Calculations on TiI4 adsorbed on a full inhibitor layer of aniline (bound by aniline → C6H6N* + ½ H2; 4.5 per nm²) on clean TiN(100) surface (cell footprint 1.78 nm²) with r²SCAN+rVV10 yield a shortest I–H distance between the molecule and an inhibitor (I in the molecule, H in the inhibitor) of 3.11 angstrom, a height of the precursor's Ti relative to the undisturbed layer's topmost non-H atom of 4.0 angstrom and a Q_Bader(adsorbate) of -0.23 e.